* (010)-oriented TaNbBC surface (Cmcm): r2SCAN (remark: on the Nb side of (010), with the saddle 0.84 eV below the gas) r2SCAN E$_{act}$ for surface dissociation of H$_2$O (gas-phase initial state) 0.00 eV
* Hf$_3$NbN$_4$ (I4/mmm): PBEsol shear modulus G 162 GPa, modulus of elasticity 411 GPa